1. the reaction HMe-amd* → Me-amd* + H* on Al/Rh-terminated RhAl(110), HMe-amd: N,N'-dimethylacetamidine, Me-amd: N,N'-dimethylacetamidinate: harmonic transition-state theory on RPBE//rev-vdW-DF2 lg(k_rev/s⁻¹) at 300 °C, site-normalised, unit coverages 3.3, log10 of the reactive uptake coefficient per gas-surface collision at T = 300 °C -9.6
2. bilayer of H-WSTe (S-W-Te from the bottom) on MoSe2 midway between AbA BaB and AbA CbC stacking, stacking sequence read from the bottom up, capital letters denote anions, lattice-matched by strain: r2SCAN+rVV10 (remark: not checked against measurements) total energy minus that of the AbA BaB stacking sequence 18.93 meV per unit cell, interlayer distance between facing atomic planes 3.268 Å, electrostatic potential offset between vacuum plateaus (top minus bottom) 1428.7 mV